r²SCAN run on amorphous InGaZnO4, O atom (bonded to 3 In, 1 Ga and 1 Zn; 2.48 Å from the defect) at an O vacancy with one H 2.3 Å away (charge +1; as H on metal; the missing O was bonded to 1 In, 1 Ga and 2 Zn; the metals nearest to the vacant site are Ga at 2.0 Å, Zn at 2.2 Å, Zn at 2.4 Å, In at 3.0 Å and Ga at 3.1 Å) (remark: such values missed their lab check; a learned potential made the glass) finished: ¹⁷O NMR quadrupolar coupling parameter C_Q = 2.29 MHz, ηQ = 0.31
LAK on r2SCAN geometries run on a-InZnO (In:Zn = 1:2), O atom (bonded to 2 In and 1 Zn at 1.93 to 2.10 Å), sample 4, generated by quenching, no defect introduced (remark: such values missed their lab check; a learned potential made the glass) finished: ¹⁷O NMR quadrupolar coupling parameter C_Q = 2.87 MHz
LAK on r2SCAN geometries run on a-InZnO (In:Zn = 1:1), O atom (bonded to 3 In and 1 Zn; to 3 In without the defect; 3.53 Å from the defect) at an O vacancy (charge 0; the missing O was bonded to 2 In and 2 Zn; nearest metals Zn at 1.7 Å, In at 1.8 Å, In at 2.1 Å, Zn at 2.3 Å and Zn at 3.0 Å) (remark: such values missed their lab check; a learned potential made the glass) finished: ¹⁷O NMR quadrupolar coupling parameter C_Q = -1.66 MHz
r²SCAN run on amorphous Ga2O3, O atom (bonded to 4 Ga; 3.33 Å from the defect) at interstitial H (charge -1; as H on metal; nearest metals Ga at 1.6 Å, Ga at 2.8 Å, Ga at 2.9 Å, Ga at 3.0 Å and Ga at 3.2 Å) (remark: such values missed their lab check; a learned potential made the glass; usually not the lowest form at this charge) finished: ¹⁷O NMR quadrupolar coupling parameter C_Q = 2.84 MHz, ηQ = 0.77
HSE06 on r2SCAN geometries run on a-InZnO (In:Zn = 1:3), O atom (bonded to 4 Zn; 3.24 Å from the defect) at an O vacancy with one H 2.2 Å away (charge -1; as H on metal; the missing O was bonded to 1 In and 3 Zn; the metals nearest to the vacant site are Zn at 1.6 Å, In at 1.9 Å, Zn at 2.1 Å, Zn at 2.2 Å and Zn at 3.2 Å) (remark: such values missed their lab check; a learned potential made the glass; the structure isn't a minimum in HSE06; it may ionize in a larger cell; metals trap two of the electrons, and in HSE06 such forms are almost never as stable as charge +1) finished: ¹⁷O NMR quadrupolar coupling parameter C_Q = -1.87 MHz
HSE06 on r2SCAN geometries run on a-InGaO (In:Ga = 1:1), O atom (bonded to 2 In and 1 Ga; 2.46 Å from the defect) at an O vacancy with one H 3.3 Å away (charge -1; as H on metal; the missing O was bonded to 1 In and 2 Ga; the metals nearest to the vacant site are In at 1.5 Å, Ga at 1.7 Å, Ga at 2.7 Å, Ga at 3.5 Å and In at 3.7 Å) (remark: such values missed their lab check; a learned potential made the glass; metals trap two of the electrons, and in HSE06 such forms are almost never as stable as charge +1) finished: ¹⁷O NMR quadrupolar coupling parameter C_Q = 4.82 MHz
HSE06 on r2SCAN geometries run on amorphous In2O3, O atom (of a hydroxyl; neighbours In at 2.10 Å (which has 5 O), In at 2.27 Å (6 O); H at 0.981 Å; 0.98 Å from the defect) at interstitial H (charge +1; as a hydroxyl; nearest metals In at 2.6 Å, In at 2.6 Å, In at 2.6 Å, In at 2.7 Å and In at 2.8 Å) (remark: such values missed their lab check; a learned potential made the glass) finished: ¹⁷O NMR quadrupolar coupling parameter C_Q = -5.44 MHz, ηQ = 0.52
LAK on r2SCAN geometries run on a-GaZnO (Ga:Zn = 2:1), O atom (bonded to 2 Ga and 1 Zn; 3.17 Å from the defect) at interstitial H (charge -1; as a hydroxyl; nearest metals Ga at 2.4 Å, Zn at 2.4 Å, Zn at 2.5 Å, Ga at 3.0 Å and Ga at 3.4 Å) (remark: such values missed their lab check; a learned potential made the glass; metals trap two of the electrons; includes a lasting rearrangement of the glass) finished: ¹⁷O NMR quadrupolar coupling parameter C_Q = 4.72 MHz
LAK on r2SCAN geometries run on a-InZnO (In:Zn = 5:1), O atom (bonded to 3 In; 3.27 Å from the defect) at interstitial H (charge +1; as a hydroxyl; nearest metals Zn at 2.5 Å, In at 2.6 Å, In at 2.6 Å, In at 3.0 Å and Zn at 3.2 Å) (remark: such values missed their lab check; a learned potential made the glass) finished: ¹⁷O NMR quadrupolar coupling parameter C_Q = 3.78 MHz
r²SCAN run on a-InGaO (In:Ga = 1:5), O atom (bonded to 3 Ga; 2.19 Å from the defect) at an O vacancy (charge +2; the missing O was bonded to 3 Ga; nearest metals Ga at 2.0 Å, Ga at 2.0 Å, Ga at 2.3 Å, Ga at 2.8 Å and Ga at 3.0 Å) (remark: such values missed their lab check; a learned potential made the glass) finished: ¹⁷O NMR quadrupolar coupling parameter C_Q = -4.46 MHz, ηQ = 0.75
r²SCAN run on a-InGaZnO (In:Ga:Zn = 4:1:1), O atom (bonded to 4 In; 3.11 Å from the defect) at an O vacancy holding one H (charge +1; as H on metal; the missing O was bonded to 3 In; nearest metals In at 2.1 Å, In at 2.2 Å, In at 2.9 Å, In at 3.7 Å and In at 3.7 Å) (remark: such values missed their lab check; a learned potential made the glass) finished: ¹⁷O NMR quadrupolar coupling parameter C_Q = 2.40 MHz, ηQ = 0.64
LAK on r2SCAN geometries run on amorphous In-Ga oxide (In:Ga = 1:2), O atom (bonded to 2 In and 2 Ga at 1.91 to 2.48 Å), defect-free, quenched sample 7 (remark: such values missed their lab check; a learned potential made the glass) finished: ¹⁷O NMR quadrupolar coupling parameter C_Q = 3.09 MHz
r2SCAN with semicore states run on a-InGaZnO (In:Ga:Zn = 1:4:1), O atom (bonded to 2 Ga and 1 Zn at 1.81 to 1.94 Å) (the higher in coupling of 2 such), sample 4, generated by quenching, no defect introduced (remark: such values missed their lab check; a learned potential made the glass) finished: ¹⁷O NMR quadrupolar coupling parameter C_Q = 5.45 MHz
r²SCAN run on a-GaZnO (Ga:Zn = 1:5), O atom (bonded to 1 Ga and 3 Zn; 3.64 Å from the defect) at interstitial H (charge -1; as H on metal; nearest metals Zn at 1.6 Å, Zn at 1.6 Å, Zn at 2.8 Å, Zn at 2.9 Å and Zn at 3.2 Å) (remark: such values missed their lab check; a learned potential made the glass; usually not the lowest form at this charge; includes a lasting rearrangement of the glass) finished: ¹⁷O NMR quadrupolar coupling parameter C_Q = 3.43 MHz, ηQ = 0.70
LAK on r2SCAN geometries run on amorphous In-Ga-Zn oxide (In:Ga:Zn = 3:2:1), O atom (bonded to 1 Ga and 2 Zn; 3.00 Å from the defect) at an O vacancy holding one H (charge +1; as H on metal; the missing O was bonded to 1 Ga and 3 Zn; nearest metals Ga at 1.8 Å, Zn at 2.1 Å, Zn at 2.4 Å, Zn at 2.5 Å and In at 3.2 Å) (remark: such values missed their lab check; a learned potential made the glass) finished: ¹⁷O NMR quadrupolar coupling parameter C_Q = 4.09 MHz
r2SCAN with semicore states run on a-GaZnO (Ga:Zn = 1:2), O atom (bonded to 1 Ga and 3 Zn at 1.93 to 2.04 Å), sample 6, generated by quenching, no defect introduced (remark: such values missed their lab check; a learned potential made the glass) finished: ¹⁷O NMR quadrupolar coupling parameter C_Q = 1.36 MHz